DFT (PBEsol) gives Zr$_6$Ru$_2$Li$_3$Zn [#107] an enthalpy of formation of -0.09 eV/atom.
r2SCAN meta-GGA predicts that WMnFeAl [#216] has an enthalpy of formation of -0.10 eV/atom.
MS0 gives stannous sulfide [#87] (remark: doubtful: it includes the strain energy of another functional's geometry) an enthalpy of formation of -0.33 eV/atom. Measurements on SnS (Pnma) find a formation enthalpy of -100 kJ/mol (298 K).
DFT (PBEsol) gives Nb$_3$MoRu$_2$ [#65] an enthalpy of formation of -0.22 eV/atom.
r2SCAN meta-GGA gives Sn$_4$SO$_2$Se$_3$Te$_2$ [#6] (remark: doubtful: it includes the strain energy of another functional's geometry) an enthalpy of formation of -0.51 eV/atom.
r2SCAN meta-GGA gives Mg$_3$Y$_3$Zn$_2$Al [#189] an enthalpy of formation of -0.31 eV/atom.
DFT-LDA predicts that CsAu$_2$P [#63] (remark: doubtful: it includes the strain energy of another functional's geometry) has an enthalpy of formation of -0.34 eV/atom.
OFR2 gives VMoNi$_8$ [#83] an enthalpy of formation of -0.13 eV/atom.